Calculated properties

1. spinel cadmium chromium selenide (Fd-3m, #227), neutral Se interstitial, 28-site supercell: LDA (remark: doubtful: the moment doesn't fit the electron count, so bands are partly filled on this k-mesh) net spin magnetic moment per cell 23.89 Bohr magnetons, largest on-site spin moment 3.329 Bohr magnetons
2. SnGe3Si2N8 (Pm, #6), Al replacing Ge (site 2 of 3), 1 out of 6: GGA-PBEsol (remark: doubtful: the moment doesn't fit the electron count, so bands are partly filled on this k-mesh) net spin magnetic moment per cell 0.601 Bohr magnetons, largest on-site spin moment 0.106 Bohr magnetons
3. In2AlN3 (P3m1, #156), Pb replacing Al (site 2 of 2), 1 out of 6: GGA-PBEsol (remark: doubtful: the moment doesn't fit the electron count, so bands are partly filled on this k-mesh) net spin magnetic moment per cell 0.877 Bohr magnetons, largest on-site spin moment 0.139 Bohr magnetons
4. bismuth oxybromide, Zn replacing Bi in a sheet, 1 out of 8: GGA-PBEsol (remark: doubtful: the moment doesn't fit the electron count, so bands are partly filled on this k-mesh) net spin magnetic moment per cell 0.783 Bohr magnetons, largest on-site spin moment 0.063 Bohr magnetons